Simulation summary

Ti10GeSi5 (space group I422) by r2SCAN meta-GGA => density ρ 4.69 g/cm3, signed distance to the hull of all other phases (positive above) 41 meV per atom, cohesive energy per atom 5.38 eV per atom, DOS at E_F 0.53 per eV per atom
Mg5Al6O14 (space group P-1) by r2SCAN meta-GGA => density ρ 3.60 g/cm3, signed distance to the hull of all other phases (positive above) 43 meV per atom, cohesive energy per atom 5.96 eV per atom
corundum-type Cr2O3 by HSE06, on the structure from r2SCAN+U, of the electrons alone, at long wavelengths => HSE06 refractive index 2.293, optical birefringence from the HSE06 hybrid functional 0.039; vs experimental value: refractive index 2.5 (at 671 nm)
MgBeMn2Ga4Mo3O16 (space group P3m1) by HSE06 hybrid DFT => theoretical band gap E_g 2.37 eV
InGaTeSe (space group R3m), temperature: 600, bands: hse06, carriers: electrons, doping: 19 by perturbation theory (r2SCAN) => electronic dielectric constant supplied to AMSET 7.9
TaS2 (space group R3m) by rev-vdW-DF2 => density ρ 7.10 g/cm3, signed distance to the hull of all other phases (positive above) 9 meV per atom, DOS at E_F 0.53 per eV per atom; vs experimental value: TaS2 (phase not stated): density 6.86 g/cm³
(310)-oriented VW3 surface (space group Pm-3n) by r2SCAN meta-GGA => specific surface energy 3.46 J m-2
AlCr2V3O12 (space group C2/m) by r2SCAN+U (remark: without LO-TO splitting) => highest-frequency Γ mode without LO–TO splitting 959 cm^-1